First-principles data

* Sc2AlSi2 [Immm], neutral Al vacancy, 40-atom cell, from the pure elements: optB88-vdW (remark: doubtful: it includes the strain energy of another functional's geometry) energy of formation 1.5 eV
* ZrTaIr6 [P4/mmm], neutral Ir vacancy (site 1 of 2), 32-atom cell, from the pure elements: DFT-HSE06 (remark: doubtful: it includes the strain energy of another functional's geometry) energy of formation 4.0 eV